Computed values

A full inhibitor layer of octylphosphonic acid (bound by OctPO3H2 → PC8H18O3* + ½ H2) on bare Ru(0001) surface (1.57 nm² cell, 5.7 molecules per nm²) was studied in r2SCAN+rVV10 (remark: this method missed its lab check on layers' densities and losses), where its mean reaction energy per molecule equals -2.67 eV.